First-principles data

Task: estimate the HSE06 on r²SCAN geometries result for an In atom (neighbours O at 2.07, 2.16, 2.18 and 2.31 Å; nearest metal Ga at 2.85 Å; 5.14 Å from the defect) with the most spin in its sphere at an O vacancy holding one H (charge 0; as H on metal; the missing O was bonded to 1 In, 1 Ga and 2 Zn; nearest metals Zn at 2.0 Å, Zn at 2.0 Å, Ga at 2.5 Å, In at 2.6 Å and Ga at 3.3 Å) in amorphous InGaZnO4 (remark: a learned potential made the glass; this form is never the stable one in HSE06).
Answer: spin-up minus spin-down s-electron count in the atomic PAW sphere 0.121 electrons, p component of the local spin magnetization in the PAW sphere 0.075 electrons and d spin density integrated over the atom's PAW sphere 0.011 electrons

Task: estimate the r²SCAN result for an In atom (neighbours O at 2.09, 2.14, 2.14, 2.18, 2.19 and 2.47 Å; nearest metal In at 3.24 Å; 4.74 Å from the defect) at an O vacancy with one H 3.4 Å away (charge 0; as H on metal; the missing O was bonded to 2 In and 1 Ga; the metals nearest to the vacant site are In at 2.0 Å, In at 2.1 Å, In at 3.4 Å, In at 3.5 Å and In at 3.7 Å) in amorphous oxide of In and Ga in the atomic ratio 3:1 (remark: a learned potential made the glass; this form is never the stable one in HSE06).
Answer: spin-up minus spin-down s-electron count in the atomic PAW sphere 0.002 electrons, p component of the local spin magnetization in the PAW sphere 0.001 electrons and d spin density integrated over the atom's PAW sphere 0.002 electrons